First-principles data

RPBE gives Cu self-diffusion along the coincidence interface of Cu(111) with Al-terminated α-Al2O3(0001) (lattices matched 13:4 by surface cells, in-plane rotation 13.9°, Al2O3 lattice strained to fit by -4.2% and -4.2%) (remark: the same calculation in r2SCAN missed its lab check; an idealized interface; metastable, as the host can rebuild around the defect; the cell's two interfaces act on each other across the thin layer) a migration barrier of the Cu self-interstitial (along [-101]) of 0.36 eV and a migration barrier of the Cu self-interstitial (along [1-21]) of 0.36 eV.